DFT results

crystal, symmetry, system, theory, remark, result
reaction Cu(CH3CH(CH2)CH3)* + H* → Cu* + CH3CH(CH3)CH3* on Al/Cu-terminated η2-CuAl(001) (axes b < c < a), -, -, rev-vdW-DF2, -, Cu-C distance in the transition state (breaking bond) 2.10 Å; C-H distance in the transition state (forming bond) 1.68 Å; magnitude of the transition state's imaginary frequency (rigid slab) 1065 cm-1; net Bader charge on the adsorbate in the transition state -0.61 e; zero-point correction to the forward barrier 0.02 eV
near-interface V_O–S complex for SiO2 on Si0.75Ge0.25(001) pseudomorphically strained to Si, -, "located in Si0.75Ge0.25, interface 1 at a distance of 0.3 Å", r²SCAN, one site in one model; not checked against measurements, binding energy (positive if bound) relative to a free S atom (charge 0 before and after) 4.89 eV; binding energy (positive if bound) relative to a free S atom (Fermi level at the VBM of Si0.75Ge0.25) 4.89 eV; binding energy (positive if bound) relative to a free S atom (Fermi level at mid-gap of Si0.75Ge0.25) 4.89 eV; binding energy (positive if bound) relative to a free S atom (Fermi level at the CBM of Si0.75Ge0.25) 4.89 eV
OH-terminated α-cristobalite SiO2(101) with 4.9 single Si-OH groups per nm², -, "band of the antisymmetric C-H stretch of CH3 bonded to O (4 modes per cell) at the reacting site after the step O-Hf(OMe)3* + H2O → O-Hf(OH)(OMe)2* + MeOH (earlier: Hf(OMe)4 monomer binds at O-H and loses OMe as MeOH), cell covering 1.6 square nanometres", PBEsol, not checked against measurements; the product may have lower forms, "infrared intensity (per cell, field normal to the surface) 19 km/mol"
wurtzite Zn0.67Mg0.33O(0001) capacitor with Ti-terminated TiB2(0001) electrodes under short-circuit boundary conditions, -, "8 cation planes thick, ordered alloy with zigzag chains of the rarer cation, AlB2-type TiB2 strained to fit the film, single domain, planes counted from the interface that the polarization points away from", r²SCAN+rVV10, not checked against measurements; the electrode is strained by up to 7.3%; an interface reacted, density of states at the Fermi level in cation plane 7 0.034 per eV per cation; density of states at the Fermi level in cation plane 8 0.089 per eV per cation
"acetic acid adsorbed on Si(100)-(2×1), with one Br on each dimer atom", -, molecularly adsorbed at 0.85 per nm², RPBE-D3//r²SCAN+rVV10, not checked against measurements, adsorption energy (negative if bound) -0.26 eV
Mo on W's site in free-standing monolayer WS2 (2H) under 2% biaxial tension, -, -, HSE06, "a lower bound, as the guest's own compounds aren't counted; not checked against measurements", "formation energy when neutral (W-rich, with Mo from bcc Mo) -0.20 eV; formation energy when neutral (S-rich, with Mo from bcc Mo) -2.90 eV"
H abstraction from adsorbed AlH3(N(CH3)3) to give adsorbed AlH2(N(CH3)3) and adsorbed H on Mo(110) with 10.7 F nm⁻² preadsorbed, -, 1.12 nm² of surface per periodic cell, harmonic transition-state theory on optB88-vdW//rev-vdW-DF2, "the same calculation in rev-vdW-DF2 missed its lab check on clean surfaces' barriers; the layer rearranges into a higher form than its reference, and a lower one may exist; an adsorbed state may be short-lived; it may split as it lands; the layer has a lower arrangement that the search missed; may be too fast, as any rise to the separated fragments isn't counted", log10 of the forward rate constant in s⁻¹ (200 °C) 12.1; log10 of the forward rate constant in s⁻¹ (300 °C) 12.3; log10 of the forward rate constant in s⁻¹ (400 °C) 12.4
bixbyite indium oxide, "Ia-3, No. 206", "Sn–vacancy defect pair (Sn_In–v_In), at In sites with 6 O neighbors (average 2.18 Å) and 6 O neighbors (average 2.19 Å), spin moment 1 μB in the +1 charge state and 0 μB in the 0 charge state", HSE06, one charge is never the lowest (negative U); a lower electronic state was found; such values missed their lab check, "relaxation energy (charge +1, from the geometry of charge 0) 1.42 eV; Huang Rhys factor (charge +1, from the geometry of charge 0) 42; effective phonon energy (charge +1, along the +1/0 configuration coordinate) 31 meV; relaxation energy (charge 0, from the geometry of charge +1) 1.46 eV; Huang Rhys factor (charge 0, from the geometry of charge +1) 44; effective phonon energy (charge 0, along the +1/0 configuration coordinate) 30 meV"